Q: What does r2SCAN give for CrHf3N4 (P4/mmm)?
A: The calculated energy band gap is 0.0 eV.

Task: estimate the PBE result for Fe3Ni5 (Amm2).
Answer: total magnetic moment per atom 1.3 μ_B/atom